{"compound": "a-In-Ga-O (cation ratio In:Ga = 1:2)", "system": "O atom (bonded to 1 In and 2 Ga; 2.81 Å from the defect) at an O vacancy holding two H (charge +2; as one H on metal and a hydroxyl; the missing O was bonded to 3 Ga; nearest metals Ga at 2.0 Å, Ga at 2.1 Å, Ga at 2.3 Å, Ga at 2.8 Å and Ga at 3.1 Å)", "method": "LAK on r2SCAN geometries", "remark": "such values missed their lab check; a learned potential made the glass", "oxygen-17 quadrupolar coupling C_Q [MHz]": 5.58}
{"compound": "excess Sb atom in non-crystalline TaB2", "system": "relaxed from the largest voids, mean over sites", "method": "RPBE on r2SCAN geometries", "remark": "the same calculation in r2SCAN missed its lab check; a learned potential made the glass; other atoms move most in some hops; single hops understate the barrier to diffusion", "lowest single-hop migration barrier [eV]": 2.61, "saddle-point energy of the lowest-barrier hop relative to bulk Sb [eV]": 6.23}
{"compound": "(0001) surface of LaF3", "system": "ligand transfer F* + AlCl(CH3)2 → CH3* + AlFCl(CH3), which hands CH3 to a top La atom (originally bonded to 9 F; already with 1 CH3 in place of as many F), 1.33 nm² cell", "method": "transition-state theory on RPBE//r2SCAN+rVV10", "remark": "r2SCAN+rVV10 missed its lab check on barriers; a higher saddle may lie on the way; a lower path may exist", "lg(r/s⁻¹) per free surface site at 350 °C, starting from the gas at a pressure of 1 Torr": -14.8, "log10 of the rate coefficient in s⁻¹ for crossing the activation barrier from the adsorbed state, 150 °C": -12.8, "log10 of the rate coefficient in s⁻¹ for crossing the activation barrier from the adsorbed state, 250 °C": -7.9, "log10 of the rate coefficient in s⁻¹ for crossing the activation barrier from the adsorbed state, 350 °C": -4.7}
{"compound": "SiMe4 adsorbed on bare hexagonal La2O3(0001)", "system": "coverage 0.83 per nm², intact", "method": "r2SCAN+rVV10", "adsorption-induced deformation energy of the surface [eV]": 0.01, "molecular deformation energy on adsorption [eV]": 0.01, "interaction energy of the deformed adsorbate and surface [eV]": -0.50, "non-local dispersion part of the adsorption energy [eV]": -0.29}
{"compound": "wurtzite AlN", "space_group": "P63mc", "system": "Ge on Al's site next to Si on Al's site, charge +1, spin 1/2, about Cs symmetry, nucleus: Ge with 4 N at 1.93 to 2.24 Å, part of the defect and with the most spin", "method": "DD-PBE0 on HSE06 geometries", "remark": "this charge is never the stable one; the isotropic part lacks core polarization", "a_iso(⁷³Ge) [MHz]": -718, "⁷³Ge dipolar hyperfine constant T (A∥ = a_iso + 2T) [MHz]": -8.96}
{"compound": "180° domain wall on (010) in ferroelectric orthorhombic Pca2_1 ZrO2 with N substituted for O at the wall", "system": "with the tetragonal pattern kept and the polar layers in register, charge -1, defect at (0.25, 0.75, 0.25) of the non-polar parent's cell, 3-fold O site, one defect per 54 Å² of wall, wall moving with oxygen staying in its cation tetrahedron", "method": "PBEsol on r2SCAN+rVV10 geometries", "remark": "not checked against measurements", "total barrier to moving the same area of domain wall with no defect present [eV]": 0.098}
{"compound": "Al–N bond cleavage in Al(NH2)2(NH3)-NHAl(NH2)2(NH3) (a cluster model of AlN) by F⁻ in aqueous solution", "system": "3 further explicit waters, etchant at 1 mol/L, an alternative to the lowest path found, a path on which the metal first binds the new group", "method": "LC-ωPBE-D3(BJ)/SMD//B3LYP-D4", "remark": "this method missed its lab check; the metal has fewer neighbors than in many solids, so may react far more easily than its film; the metal may hold too few waters; ωB97M-V's barriers on metals are below measured ones; forms with a further bridge, which can be much lower, were left out", "ΔG‡ at 25 °C (maximum rise in G from the reactants or any prior minimum) [kJ/mol]": 65.1}
{"compound": "MgZnSe2", "space_group": "P-4m2", "system": "interstitial Co, an ordered alloy", "method": "HSE06", "remark": "a lower state may be missing; this method missed its lab check on levels", "ZPL of the conduction-band-to-defect transition (initial charge state +2) [eV]": 1.91, "E_rel (e⁻ capture at q = +2) [eV]": 0.40, "mean phonon energy of the q → q − 1 electron-capture transition with q = +2 [meV]": 29, "Huang–Rhys factor S (lower bound, electron capture, q = +2)": 13.7, "classical energy barrier to non-radiative electron capture by the defect in charge state +2 [eV]": 1.45, "luminescence band maximum for radiative capture of an electron by the defect with charge +2 [eV]": 1.51}
{"compound": "Sn substitutionals on Ti sites at the (131) TB in C54 TiSi2", "system": "1.37 solute atoms per nm², with a the shortest axis and c the longest", "method": "r2SCAN + Landauer transport", "remark": "this method missed its lab check on pure metals' clean boundaries; may not be converged", "ΔRA relative to the clean boundary [fΩ m²]": 0.050, "specific resistance (resistance × area) [fΩ m²]": 1.99, "mean probability of electron backscattering at the interface [%]": 55.4, "area-normalized Landauer conductance [×10¹⁵ S/m²]": 0.2786}
{"compound": "gaseous NbMe", "system": "name: methylniobium", "method": "G0W0@ωB97X-D3(BJ)//ωB97X-D3(BJ)", "remark": "not checked against measurements", "IE of occupied level 1, numbered from the top with degenerate levels merged [eV]": 6.8, "IE of occupied level 2, numbered from the top with degenerate levels merged [eV]": 6.8, "IE of occupied level 3, numbered from the top with degenerate levels merged [eV]": 7.2, "IE of occupied level 4, numbered from the top with degenerate levels merged [eV]": 9.3, "IE of occupied level 5, numbered from the top with degenerate levels merged [eV]": 9.6, "IE of occupied level 6, numbered from the top with degenerate levels merged [eV]": 13.3}
{"compound": "model-3 C adatom dangling bond at a hollow site, backed by three Si, near the SiO2 interface on polar 4H-SiC", "system": "0.5 Å into the amorphous SiO2 from interface 1, the Si face, (0001), of 4H-SiC against SiO2, total charge 0, reaction: C• + H2 → C-H + H", "method": "HSE06", "remark": "one path at one site in one model; the reactants have a lower arrangement; this method missed its lab check", "IS energy referenced to the separated reactants, neutral dangling bond and gas-phase H2 [eV]": 0.41}
{"compound": "a free-standing (-111) film of 6 cation layers cut from monoclinic (P21/c) Hf0.5Zr0.5O2", "system": "Hf and Zr in alternate planes, bare, doped with 2 Sm for Hf and 1 O vacancy per 44 Å² cell, dopants in the middle layers", "method": "r2SCAN+rVV10", "remark": "not checked against measurements; the k-mesh can miss a band edge; 4f levels left out", "E_vac − E_VBM at the surface with the higher E_vac [eV]": 6.89, "surface ionization potential on the side where the vacuum level lies lower [eV]": 6.36, "electron affinity of the surface with the higher vacuum level [eV]": 3.38, "lower-vacuum-level-side electron affinity [eV]": 2.85, "computed energy gap (counting any surface states) [eV]": 3.51}
{"compound": "clean m-ZrO2(-111)", "system": "Co atom (in C12H10Co2O6; bonded to 4 C and Co, and to O of the surface) of reacted dicobalt hexacarbonyl tert-butylacetylene (rearranged), coverage 0.75 per nm²", "method": "PBEsol ΔSCF on r2SCAN+rVV10 geometries", "remark": "not checked against measurements; other products may be lower; less sure for a transition metal in a compound", "core-level Co 2p3/2 binding-energy shift (relative to Co bonded to 5 C and Co in gaseous CCTBA) [eV]": -0.48}
{"compound": "reaction NiCp(NO)* → Ni(NO)* + (Cp)* on Ni/Si-terminated NiSi(111) precovered with 4.3 I per nm²", "system": "1.16 nm² cell", "method": "rev-vdW-DF2", "remark": "this method missed its lab check on clean surfaces' barriers; the layer rearranges into a higher form than its reference, and a lower one may exist; the saddle has no imaginary mode on a rigid slab; DFT didn't follow the whole path; the saddle is mainly another motion than the bond's breaking; further bonds break past the saddle", "E_a from the adsorbed reactant [eV]": 1.64}
{"compound": "interstitial H near the interface of HfO2 on Ga-terminated GaAs(001)", "system": "4.4 Å into the amorphous HfO2 from interface 2, the lower cation-terminated (001) face of GaAs against HfO2, bonded to 1 O at charge +1, bonded to 2 Hf at charge -1, Fermi level at the VBM of GaAs, against H2 molecules", "method": "HSE06", "remark": "one site in one model; not checked against measurements", "defect formation energy in charge state -1 [eV]": 1.54}
{"compound": "oxygen adatom layer on the aluminum-terminated NiAl(100) surface", "system": "1.0 nm² cell", "method": "r2SCAN+rVV10//rev-vdW-DF2", "remark": "not checked against measurements; the surface itself rearranges", "mean formation energy per adsorbate at 12.1 per nm², against O2(g) [eV]": -4.54}
{"compound": "AlHCl2 adsorbed on Al-terminated D023-ZrAl3(110)", "method": "rev-vdW-DF2", "shortest adsorbate-surface Al-Al bond length [Å]": 2.63, "shortest Al–Zr bond length between adsorbate and surface [Å]": 2.79, "shortest Cl–Al bond length between adsorbate and surface [Å]": 2.59, "shortest H–Al bond length between adsorbate and surface [Å]": 1.74, "d_max(Al-Cl) within the adsorbate [Å]": 2.26, "intramolecular Al–H bond length of the adsorbed species [Å]": 1.80}
{"compound": "alpha-cristobalite SiO2 (101) surface carrying 4.9 × 10¹⁴ single silanols/cm²", "system": "band of the rock of CH3 bonded to C (mixed with the C-C stretch of CH3 bonded to C; 2 modes per cell) at the reacting site after the step O-H* + Ru(EtCp)(dmpd) → O-Ru(EtCp)* + Hdmpd (dmpd = 2,4-dimethylpentadienyl), 1.6 nm² cell", "method": "rev-vdW-DF2", "remark": "such values missed their lab check in r2SCAN+rVV10; the product may have lower forms", "harmonic vibrational frequency (intensity-weighted average) [cm-1]": 1048}
{"compound": "Ge", "space_group": "Fd-3m", "system": "substitutional N on the Ge site at the 30° Shockley partial dislocation, Burgers vector 1/6⟨112⟩, line along ⟨110⟩, glide plane (111), core structure: glide set, with its core atoms paired along the line, one defect per 16.1 Å of line", "method": "HSE06 on r2SCAN geometries", "remark": "the same calculation in r2SCAN missed its lab check in Si; the core shifts or is rebuilt, so it depends on the defects' spacing; an electronic state is unsure", "segregation energy to the dislocation with E_F at VBM + 0.11 eV, sign chosen so that positive means attraction [eV]": 0.88, "segregation energy to the dislocation with E_F at VBM + 0.61 eV, sign chosen so that positive means attraction [eV]": 1.23}
{"compound": "adsorbed PH3 on the clean (001) face of tetragonal W2N (isostructural with β-Mo2N)", "system": "coverage 0.68 per nm², intact", "method": "vdW-DF2", "remark": "the surface is metastable, as it has a lower form; at best metastable, as a reacted form is lower in r2SCAN+rVV10", "shortest bond from adsorbate P to surface W [Å]": 2.55}
{"compound": "C", "space_group": "Fd-3m", "system": "sulfur substitutional, charge -1, spin 1/2, about C2v symmetry, nucleus: C with 3 C at 1.44 to 1.54 Å and 1 S at 1.71 Å, 1.71 Å from the atom with the most spin, mean of 2 alike", "method": "HSE06", "remark": "probably depends on the cell's size", "¹³C hyperfine A-tensor eigenvalue closest to zero [MHz]": 3.74, "¹³C hyperfine tensor eigenvalue with the second-largest absolute value [MHz]": 6.58, "principal ¹³C hyperfine coupling constant of largest magnitude [MHz]": 9.80, "core polarisation term of the ¹³C isotropic HFCC [MHz]": -1.26}
{"compound": "Si0.5Ge0.5(100) with OH on each dimer's Si and H on its Ge, alternating sides along the row", "system": "recoil ejection of Si(OH) from the surface, kick along the outward normal to the group Si(OH) as a whole, which has 2 Si-Ge and 1 Si-Si bonds to the surface and whose Si lies 2.13 Å below the highest atom, 1.22 nm² cell at 0 K, one trajectory after a recoil of 8.098 eV", "method": "r2SCAN molecular dynamics", "Δz(Si(OH), t = 8.8 fs) [Å]": 0.51, "Δz(Si(OH), t = 19.3 fs) [Å]": 1.04, "Δz(Si(OH), t = 31.3 fs) [Å]": 1.54, "Δz(Si(OH), t = 46.3 fs) [Å]": 2.04, "Δz(Si(OH), t = 62.8 fs) [Å]": 2.54, "Δz(Si(OH), t = 80.8 fs) [Å]": 3.01}
{"compound": "vacuum-separated ZrO2 (111) slab containing 6 cation planes and constructed from the non-centrosymmetric orthorhombic structure (space group Pca2_1)", "system": "polar axis c, with 1 × (OH⁻ added on the positive face and H⁺ added on the negative face), doped with 2 Y for Zr and 1 O vacancy per 46 Å² cell, dopants in the outermost cation layer at the polarization's positive face", "method": "r2SCAN+rVV10", "remark": "not checked against measurements; includes a lasting rearrangement of the host; sensitive to the arrangement of H; the k-mesh can miss a band edge", "ionization potential of the positively poled surface [eV]": 5.95, "ionization potential of the negatively polarized surface [eV]": 6.31, "EA (positive polar face) [eV]": 1.66, "electron affinity χ of the negatively poled surface [eV]": 2.02, "computed energy gap (counting any surface states) [eV]": 4.29}
{"compound": "O vacancy close to the SiO2/Si0.25Ge0.75(001) interface, with unstrained Si0.25Ge0.75", "system": "5.4 Å into the amorphous SiO2 from interface 1, at a site bonded to 2 Si", "method": "HISS", "remark": "one site in one model; shallow levels aren't counted", "stable charge state for E_F from E_V to E_C in Si0.25Ge0.75 [e]": 0.00}
{"compound": "O-adsorbed Ag(111) (θ = 4.6 O/nm², initially adsorbate-free surface)", "system": "reaction 1/2 O2(g) → O(surface), 0.86 nm² cell", "method": "r2SCAN+rVV10", "remark": "this method missed its lab check; a rebuilt layer, which a real surface needn't reach", "average ΔE of reaction over the coverage range from zero to the present coverage [eV]": -0.59, "mean reaction energy between 3.5 nm⁻² and this coverage [eV]": -0.54}
{"compound": "amorphous oxide with a metal composition of In:Ga:Zn = 1:3:6", "system": "O atom (bonded to 3 In and 1 Zn; 3.42 Å from the defect) at interstitial H (charge -1; as H on metal; nearest metals Zn at 1.6 Å, Zn at 1.8 Å, Ga at 2.5 Å, Zn at 3.1 Å and In at 3.2 Å)", "method": "r2SCAN", "remark": "not checked against measurements; a learned potential made the glass; usually not the lowest form at this charge; without the cell's charged background, about 0.2 eV higher per unit of positive charge; with the core hole its sign may differ", "initial-state chemical shift of the O 1s binding energy from its mean in the defect-free film [eV]": -0.41, "ΔE_B(O 1s, initial state) with respect to the same site in the defect-free cell [eV]": -0.09}
{"compound": "amorphous Al2O3 with 7.2 OH groups/nm²", "system": "Ru atom (in a molecule with no bond to the surface; bonded to 7 C) of intact adsorbed tricarbonyl(2,3-dimethylbutadiene)ruthenium, coverage 0.90 per nm²", "method": "HSE06 ΔSCF on r2SCAN+rVV10 geometries", "remark": "its lab check passed, but had no case like this; one small patch, and a learned potential made the glass; the surface is metastable, as it has a lower form; its calibration, in a metal, may not carry over; less sure for a transition metal in a compound", "E_B(Ru 3d5/2) (adsorbate-free surface E_vac = 0, calibrated to one experimental line) [eV]": 287.05}
{"compound": "the reaction Ru(cymene)(tmm)* → Ru(cyclo[C(CH(CH3)2)CHCHC(CH2)CHCH])(tmm)* + H* on Ru(0001) precovered with 3.8 NH per nm²", "system": "1.59 nm² cell, cymene: p-cymene, tmm: trimethylenemethane", "method": "harmonic transition-state theory on RPBE//rev-vdW-DF2", "remark": "any barrier to entering the layer is left out; may be too fast, as any rise to the separated fragments isn't counted", "common logarithm of the reaction probability per surface collision from the gas phase at 300 °C, layer blocking not included": -24.0}
{"compound": "In3AlAs4", "space_group": "P-43m", "system": "vanadium (V, which isn't a vacancy) on Al's site, an ordered alloy, with the pure elements as reservoirs", "method": "r2SCAN+rVV10 with HSE06 band edges", "remark": "not checked against measurements", "defect formation enthalpy with the Fermi energy at midgap [eV]": 1.01, "defect charge state q (E_F at midgap) [e]": 0.00}
{"compound": "amorphous TiSi2O6", "system": "one Xe atom, at one cell's lowest site, centred 2.59 Å from the nearest atom of the undisturbed glass, closest contact Xe to O 2.99 Å, at rest", "method": "r2SCAN+rVV10", "remark": "a learned potential made the glass; bonds of the glass change; counted from a lower form of the glass", "highest harmonic eigenfrequency of the guest with the glass immobilised [cm-1]": 120, "2nd largest harmonic wavenumber of the guest species with the host immobilized [cm-1]": 80, "harmonic vibrational frequency of the guest's 3rd highest mode with the glass atoms frozen [cm-1]": 40}
{"compound": "ZrN", "space_group": "Fm-3m", "system": "Ir in solid solution, rich limits set by the pure elements or spontaneous vacancies, ignoring other compounds", "method": "RPBE on r2SCAN geometries", "remark": "not checked against measurements", "activation energy for interstitial diffusion at equilibrium under Zr-rich conditions, referenced to the most stable site [eV]": 6.37, "activation energy for interstitial diffusion at equilibrium under N-rich conditions, referenced to the most stable site [eV]": 6.43}
{"compound": "single F atom on a pristine freestanding 1H-WSe2 monolayer", "method": "HSE06-D3(BJ) on r2SCAN+rVV10 geometries", "remark": "r2SCAN+rVV10 missed the one such barrier measured; the atom probably desorbs more easily than it passes; partly strain, at r2SCAN+rVV10's lattice constant", "penetration barrier through the sheet from the landing site [eV]": 3.15}